DFT results

[Meep, on r²SCAN with the gap of HSE06] Au2BaO4 [I41/a]: efficiency η of a metalens zone (λ = 532 nm) = 53.1 %
[DFT-PBEsol] HfMoO4 [C2/m]: calculated band gap = 0.00 eV
[DFT (r2SCAN)] ordered AgBSe0.5S1.5 [C2]: κ_lat along the a axis at 300 K from the phonon Boltzmann equation in r2SCAN = 1.34 W/m-K, phonon thermal conductivity along b at 300 K from r²SCAN Boltzmann transport calculations = 1.54 W/m-K, κL,c(300 K) from DFT (r2SCAN) + phonon BTE = 1.52 W/m-K, cutoff MFP giving half of the total lattice thermal conductivity at 300 K by the BTE with the r2SCAN meta-GGA = 4.5 nm, isotropic average of the lattice thermal conductivity tensor at 300 K without isotopic disorder (phonon Boltzmann equation, r2SCAN meta-GGA) = 1.49 W/m-K, four-phonon scattering rate of heat-carrying phonons normalized to their total rate at 300 K (Boltzmann equation, r2SCAN functional) = 24.9 %
[hybrid DFT (HSE06)] dolomite C2CaMgO6: total magnetic moment per atom = 0.00 μB/atom
[the Bethe-Salpeter equation (on r²SCAN's bands, from G0W0's gap)] Ba2Ta2O7 [Cmcm]: calculated lowest dipole-allowed excitonic transition energy (using the G_0W_0 gap) = 4.86 eV
[HSE06 without spin-orbit coupling, averaged at 300 K, over all directions] Cd2OSe [I-42d], carriers: holes: average hole effective mass (HSE06, no SOC) = 1.23 m0
[DFT (r2SCAN)] AsTe5Zr4 [R-3m]: G-modulus = 18 GPa, elastic modulus (E) = 44 GPa
[r²SCAN+rVV10] KHfTe2 [P-3m1], no spin: ΔHf = -1.05 eV atom⁻¹